Simulation summary

hybrid DFT (HSE06) run on Lu3Cu3Sb4 (I-43d) finished: calculated bandgap energy = 0.75 eV
DFT (r2SCAN) run on La2Co3O9 (P-3m1) finished: formation energy = -1.94 eV per atom
DFT (r2SCAN) run on HfNbGaC (R-3m) finished: crystallographic density D_x = 9.63 g/cm³, cohesive energy (E_coh) = 6.48 eV per atom, DOS at the Fermi level = 0.401 per eV per atom
hybrid DFT (HSE06) run on Ra2BiTaO6 (Fm-3m, #225) finished: calculated bandgap energy = 3.77 eV
r²SCANh run on LiCuZnS2 (P3m1, #156) finished: V/N = 16.6 Å³ per atom
r²SCAN with spin-orbit coupling run on LiTl2O2F3 (P-3m1) finished: VBM spin splitting (r2SCAN) = 0.000 meV, α_R (VBM, r2SCAN) = 0.00 eV Å, spin splitting at the bottom of the conduction band with the r2SCAN meta-GGA = 0.000 meV, r2SCAN Rashba coefficient α_R at the CBM = 0.00 eV Å, r2SCAN VBM valley splitting = 0.000 meV
DFT (r2SCAN) run on ThO (Fm-3m, #225) finished: shear elastic modulus = 83 GPa, Young's modulus = 215 GPa
DFT (r2SCAN) run on FeCo6Ga (P-6m2, #187) finished: crystallographic density D_x = 8.88 g/cm³, energy relative to competing phases = 152 meV per atom, cohesive energy (E_coh) = 4.46 eV per atom, DOS at the Fermi level = 0.89 per eV per atom
DFT (r2SCAN) run on LiLuCdWO6 (R3, #146) finished: formation energy = -2.52 eV per atom
hybrid DFT (HSE06) run on Li2SrCdN2 (R-3m) finished: calculated bandgap energy = 1.33 eV
DFT (r2SCAN) run on U8P3S4 (R-3m, #166) (remark: the magnetic order is undecided) finished: magnetic moment = 1.55 μB per atom
r²SCAN+rVV10 run on AcBiO3 (P4/nmm, #129) finished: magnetic moment = 0.00 μB per atom